First-principles data

Calculations on Y3AlO6 (Cm) with PBE yield an orientationally averaged effective hole mass (harmonic average) of 1.367 m0.